| formula | space group | system | functional | remark | formation energy [eV/atom] |
|---|---|---|---|---|---|
| Zr3N | R-3c, rhombohedral | - | DFT (PBEsol) | - | -1.02 |
| ScGe2SbSe5 | P3m1, trigonal | - | DFT (r2SCAN) | doubtful: it includes the strain energy of another functional's geometry | -0.67 |
| RbScRu2O6 | I-42m, tetragonal | - | DFT (PBE) | doubtful: it includes the strain energy of another functional's geometry | -1.47 |
| WTiMo2S8 | Pmm2 | - | optB88-vdW | - | -1.16 |
| Cd2AgBiO4 | Pmc21 | - | DFT (PBE) | - | -0.85 |
| Hf2GeO6 | Immm, orthorhombic | - | DFT (r2SCAN) | doubtful: it includes the strain energy of another functional's geometry | -2.86 |
| ordered Mo0.5W0.5Co2 | F-43m, cubic | - | MACE-MPA-0 (machine-learned potential) | - | 0.03 |
| ordered Ba0.5Sr0.5TiO3 | P4/mmm, tetragonal | - | DFT (PBE) | - | -3.08 |
| ordered W0.75Mo0.25S2 | P-6m2, hexagonal | - | DFT (PBEsol) | doubtful: it includes the strain energy of another functional's geometry | -0.92 |
| Al3PAsBi | Imm2, orthorhombic | - | DFT (PBEsol) | - | -0.23 |
| ordered Hf0.25Zr0.75 | P-6m2, hexagonal | - | RPBE | - | 0.00 |
| ordered ZnTe0.5S0.25Se0.25 | C2, monoclinic | ordered C2 structure | DFT (PBEsol) | - | -0.53 |
| RhCu2Al6 | C2/m, monoclinic | - | PET-OMat-S (machine-learned potential) | - | -0.27 |
| PtNiGe | Pm, monoclinic | - | PET-OMat-S (machine-learned potential) | - | -0.30 |
| Ge2CO2 | I-4m2, tetragonal | - | PBE+D3(BJ) | - | -0.71 |
| Hf2CTa | Imm2, orthorhombic | - | LAK | doubtful: it includes the strain energy of another functional's geometry | -0.09 |